Computed values

Calculations on MoO2Br2 adsorbed on amorphous SiO2 with 4.1 OH per nm² (1.45 nm² cell) with transition-state theory on optB88-vdW//r2SCAN+rVV10 (remark: not checked against measurements; one patch of a glass that a learned potential made; the slab has a lower form) yield an Arrhenius desorption activation energy of the intact molecule at 250 °C of 0.96 eV, a log10 of the molecular desorption rate constant in s⁻¹ at 150 °C of 6.4, a log10 of the molecular desorption rate constant in s⁻¹ at 250 °C of 8.6, a log10 of the molecular desorption rate constant in s⁻¹ at 350 °C of 10.0 and a log10 of the molecular desorption rate constant in s⁻¹ at 450 °C of 11.1.